LaScTa2O8 (space group No. 3); GGA-PBEsol (remark: doubtful); directionally averaged hole effective mass (harmonic mean) 1.613 m₀
Cd4Hg2Se3Te3 (space group Pm), neutral Hg vacancy (site 2 of 2), 24-atom cell, from the pure elements; r²SCAN; ΔEf 1.91 eV
ordered Zn0.75Cd0.25SnAs1.5Sb0.5 (space group No. 1); B1WC (remark: doubtful: it includes the strain energy of another functional's geometry); formation energy referenced to the C2 phases of Cd2Sn2As3Sb and Zn2Sn2As3Sb 5.958 meV/atom
ordered SrMg0.5Zn0.5 (space group No. 225), point defect Li_Mg, sublattice concentration 1/8; GGA-PBEsol; DOS within ~0.4 eV of EF 0.801 states/eV per atom
CsSrSb (space group No. 129); r²SCAN+D4; conduction-band effective mass 0.25 m₀
Ti4CO (space group No. 109), (110)-oriented surface, 7.4 Å thick film; HSE (remark: doubtful: it includes the strain energy of another functional's geometry); surface formation energy 2.86 J/m2
Co2AlGe (space group No. 123), point defect Si_Ge, sublattice concentration 1/8; DFT-LDA; DOS within ~0.4 eV of EF 0.538 states/eV per atom
Ta2VFe3 (space group No. 166), point defect Ta_V^×, vs. pure elements, 24 atoms/cell; r²SCAN+rVV10 (remark: doubtful); ΔEf 0.75 eV
SnSi5C6 (space group No. 115), point defect Bi_Sn, sublattice concentration 1/4; r²SCAN; lattice parameter along the a axis 3.160 Å; cell length c 13.53 Å; average nearest-neighbor distance at the 4-coordinate dopant site 2.206 Å; relative change in mean atomic volume 0.760 %
Ni2In3Sb (space group No. 42); r²SCAN+rVV10; mean atomic volume 18.2 Å^3/atom
SiO2 (space group No. 51), point defect V_O^× (site 1 of 4), 36-site supercell; HSE; calculated maximum bandgap in the neighbourhood of the Fermi energy 6.644 eV; calculated energy gap between occupied and unoccupied states 6.644 eV; vs lab value: undoped SiO2 (quartz, P3121): band gap = 9.0 eV (approximate)
NaLaC2O6 (space group No. 26); r²SCAN; calculated maximum bandgap in the neighbourhood of the Fermi energy 4.747 eV; calculated energy gap between occupied and unoccupied states 4.747 eV
ordered Cd0.5Zn0.5S (space group No. 119), point defect Al_Zn, sublattice concentration 1/8; HSE; calculated maximum bandgap in the neighbourhood of the Fermi energy 2.324 eV; calculated energy gap between occupied and unoccupied states 0.000 eV
Zr2Nb3Fe (space group No. 166), point defect Mn_Nb, sublattice concentration 1/12; r²SCAN (remark: doubtful); net μ_spin per cell 2.752 μB; highest spin magnetic moment among all atomic sites 2.689 μB
Mg4In4Sn (space group No. 139), (001)-oriented surface, 4.4 Å thick film; HSE; calculated E_gap 0.00 eV
HfZr2Pt2NiAl3 (space group Amm2); r²SCAN; lattice parameter along the a axis 3.548 Å; b lattice parameter 12.20 Å; cell length c 7.070 Å; crystallographic density Dx 9.670 g cm⁻³; mean nearest-neighbor separation 2.631 Å; mean separation ⟨d⟩ between platinum and its 9 closest neighbors 2.773 Å
AuBi2F12 (space group No. 2); SCAN+rVV10; DOS within ~0.4 eV of EF 0.175 states/eV per atom
Ca2Zn7Cu5Ge4 (space group No. 42); DFT-LDA (remark: doubtful: it includes the strain energy of another functional's geometry); heat of formation -0.21 eV atom⁻¹
ordered Mg0.25Zn0.75Se0.5Te0.5 (space group No. 156), point defect Fe_Zn (next to 1 Se and 3 Te), sublattice concentration 1/12; r²SCAN+rVV10 (remark: doubtful: the run may have ended in a false, metastable or unconverged electronic or spin state); energy of substitution 1.50 eV
ZrRhSn (space group No. 190), point defect Pb_Sn, sublattice concentration 1/12; HSE; energy of substitution 0.89 eV
MgSc2Ir, (110) surface slab, thickness ≈ 9 Å, indices referred to the ordered cell; mBEEF; DOS within ~0.2 eV of EF 0.747 states/eV per atom
SrMgAg (space group No. 62); r²SCAN+D4; calculated E_gap 0.00 eV
Ca2MgWN4 (space group No. 31), (010)-oriented surface, 12.8 Å thick film; HSE; surface formation energy 0.92 J/m2
SrSnS2 (space group Pmn21), (100) surface, 4.1 Å film; HISS; calculated E_gap 2.88 eV
TiTaMnIr (space group No. 216); SevenNet-l3i5 (machine-learned potential); softest optical mode frequency at q = 0 (negative if unstable) 44.54 cm^-1
YAgS2 (space group P2/m); DFT-LDA; directionally averaged hole effective mass (harmonic mean) 0.374 m₀
CuAlSe2 (space group No. 160), point defect Cd_Al, sublattice concentration 1/7; HSE; DOS within ~0.4 eV of EF 0.139 states/eV per atom
Co3PdNi2 (space group P-6m2), (11-20) surface, 6.3 Å film; HSE; work function φ 4.30 eV
TaSnSe2 (space group No. 194); GGA-PBEsol; mean atomic volume 22.8 Å^3/atom
TiCoNiGa (space group No. 216); r²SCAN (remark: doubtful: it includes the strain energy of another functional's geometry); heat of formation -0.55 eV atom⁻¹
chalcopyrite-type ZnGeP2, point defect Ru_Zn, sublattice concentration 1/8; HSE (remark: doubtful: it includes the strain energy of another functional's geometry); energy of substitution 1.31 eV
Ba2TaNbO6 (space group Fm-3m), In substituting for Ta, 1 in 4; GGA-PBEsol (remark: doubtful); energy of substitution 3.43 eV